First-principles data

Formula & Symmetry & Case & Functional & Remark & Result \\
\hline
Ta2C & No. 164 & In_C & r²SCAN & - & Bader charge of In -0.64 e; magnetic moment of In 0 μB; relaxation volume 19.5 Å³; shortest In-Ta distance 2.51 Å; shortest In-C distance 3.14 Å \\
quartz (SiO2) & No. 154 & V_Si–P_Si complex, net spin 1 μB at charge 0 and 0 μB at charge -1, in a metastable form at charge -1 & HISS & the carrier moves to other atoms on the way, and a lower barrier may exist; one vibration describes it poorly; such barriers missed their lab check, and real ones can be far lower & Marcus capture barrier (hole capture at charge -1) 0.90 eV \\
aminated monoclinic HfO2(001), with 3.8 bridging NH2 and 3.8 bridging OH per nm², after adding 3.8 HF per nm² & - & one impact of a neutral 50 eV Ar atom, incident along the normal, on a line that passes 0.12 Å from F 0.3 Å above the top and 1.94 Å from Hf 0.8 Å below the top, slab at 0 K, depths below the host's highest atom, negative above it & r2SCAN molecular dynamics & the total energy wasn't well conserved; one trajectory, not a mean & kinetic energy of the slab (at 191.6 fs) 17.00 eV; kinetic energy of the slab (at 313.1 fs) 13.67 eV \\
a-In–Ga–Zn–O with cation ratio In:Ga:Zn = 1:4:1 & - & O atom (bonded to 3 Ga and 1 Zn; 2.84 Å from the defect) at an O vacancy holding one H (charge +1; as H on metal; the missing O was bonded to 2 Ga; nearest metals Ga at 1.8 Å, Ga at 2.4 Å, Zn at 2.7 Å, Ga at 2.9 Å and Zn at 3.0 Å) & r²SCAN & such values missed their lab check; a learned potential made the glass & quadrupole coupling C_Q of ¹⁷O 2.35 MHz; field-gradient asymmetry η 0.52 \\
a-In-Ga-O (cation ratio In:Ga = 2:1) & - & O atom (bonded to 1 In and 2 Ga; 2.45 Å from the defect) at an O vacancy holding two H (charge 0; as two H on metals; the missing O was bonded to 2 In and 2 Ga; nearest metals In at 1.9 Å, Ga at 2.1 Å, In at 2.1 Å, Ga at 2.9 Å and Ga at 3.4 Å) & r²SCAN & not checked against measurements; a learned potential made the glass; includes a lasting rearrangement of the glass; with the core hole its sign may differ & initial-state O 1s binding-energy shift (relative to its element's mean in the defect-free film) -0.16 eV; initial-state O 1s binding-energy shift (relative to the same atom without the defect) -0.32 eV \\
V_N–2H complex near the interface of Si3N4 on the polar GaN faces & - & 1.5 Å into the amorphous Si3N4 from interface 1, the Ga face, (0001), of GaN against Si3N4 & HISS & one site in one model; a metastable level in HSE06; the passivant doesn't stay bonded at the defect; the defect moves or rebonds away from this site; the same calculation in HSE06 missed its lab check & transition level above valence band of GaN (+3/+2) 2.35 eV \\
pristine anatase TiO2(101) & - & C atom (in C2H6N; bonded to 3 H and N; one of 4 alike) of the adsorbed product of the step Hf(NMe2)3* → Hf(NMe2)2* + NMe2* (earlier: Hf(NMe2)4 dissociates at its bond to NMe2), coverage 0.86 per nm² & HSE06 ΔSCF on r2SCAN+rVV10 geometries & its lab check passed, but had no case like this; the product may have lower forms & core-level C 1s binding energy (from the vacuum level of the adsorbate-free surface, calibrated to one measured line) 290.58 eV \\
MoI* + H* → Mo* + HI* on the silicon-terminated (110) surface of Mo5Si3 & - & - & optB88-vdW//rev-vdW-DF2 & the same calculation in rev-vdW-DF2 missed its lab check; the path's real top is probably higher; only an estimate, as no saddle converged & activation barrier from the separately adsorbed reactants 2.75 eV \\
slab of Si0.5Ge0.5(100)-(2×1) with each dimer atom's dangling bond saturated by one H and a further 19.6 O atoms adsorbed per nm² & - & 1.23 nm² cell & r2SCAN+rVV10 & a rebuilt layer, which a real surface needn't reach; one random arrangement of the alloy; this method missed its lab check on level shifts & shift of the vacuum level from the unmodified surface (against the potential deep in the slab) 0.42 eV \\
sapphire (Al2O3) & - & V_O–Zn_Al complex, in its lowest form at each charge & r²SCAN & not checked against measurements & transition level above valence band (+1/0) 2.95 eV; pressure coefficient of the transition level's height above the valence band (+1/0) -15 meV/GPa; pressure coefficient of the transition level's depth below the conduction band (+1/0) 65 meV/GPa \\
dimerized Ge(100)-(2×1) with one SH at the same end of every dimer in the row and one H at the opposite end & - & etch step (*Ge)2(*GeH)Ge(SH) + HBr(g) → (*Ge)2(*GeH)GeBr + H2S(g) (HBr replacing SH), at the Ge that starts bonded to S at 2.27, Ge at 2.45, Ge at 2.46 and Ge at 2.51 Å, whose 2.27 Å bond breaks, 1.28 nm² cell & HSE06-D3(BJ)//r2SCAN+rVV10 with a CCSD(T) cluster correction & r2SCAN+rVV10 missed its lab check on barriers & activation barrier (from the adsorbed state) 0.79 eV; transition-state energy (relative to the separated reactants) 0.49 eV; reverse barrier (from the adsorbed products) 1.09 eV \\
AuAl2 & No. 225 & suspended (110)-oriented film, 1.06 nm in thickness,, 5 atomic layers, 300 K, current along [001] & PBEsol on rescaled r2SCAN geometries & not checked against measurements & ballistic conductance per width 9.23 G₀/nm; ballistic conductance per cross-sectional area 0.674 ×10¹⁵ S/m²; ratio to the bulk's ballistic conductance per area 0.909; ratio to the bulk's conductivity (at the same constant relaxation time) 0.637 \\